DFT results

W(110), with half a layer of O in threefold hollows (2×1), inhibitor layer of butanethiol (bound by BuSH → C4H9S* + ½ H2), 1.70 nm² cell, 0.6 molecules per nm²; r2SCAN+rVV10; surface coverage θ from the molecules' van der Waals radii: 0.18; D$_{max}$ of the openings in the layer: 10.3 Å; mean height of the topmost atoms of the molecules above the surface: 3.7 Å
amorphous HfO$_{2}$ with 6.7×10¹⁴ OH/cm², inhibitor layer of (3-aminopropyl)triethoxysilane (bound by APTES + H* → SiC7H18NO2* + C2H6O), A = 1.19 nm², θ = 0.8 molecules nm⁻²; r2SCAN+rVV10 (remark: one patch of a glass that a learned potential made); surface coverage θ from the molecules' van der Waals radii: 0.51; D$_{max}$ of the openings in the layer: 5.5 Å; mean height of the topmost atoms of the molecules above the surface: 4.3 Å